Calculated properties

compound  symmetry  case  functional  calculated Eg [eV]
In2GaAlSb4  Pmm2  +3% uniaxial strain along [010], other dimensions held  PBEsol  0.00